DFT results

When the (11-20) surface plane of hexagonal iron in P6/mmm, No. 191 (9.5 Å thick) is calculated with GGA-PBEsol (remark: doubtful), the surface energy per unit area is 2.53 J/m2. Measurements on Fe (phase not stated) find a mean surface energy of 2.1 J/m² (generally measured just below melting point). When the neutral Sc vacancy (VSc) (next to 2 Ge, 3 Se and 1 Te) in monoclinic Sc4GeTeSe2 in P2/m, No. 10 (32-atom simulation cell, with respect to the elemental phases) is calculated with optB88-vdW (remark: doubtful: it includes the strain energy of another functional's geometry), the E_f is 2.13 eV.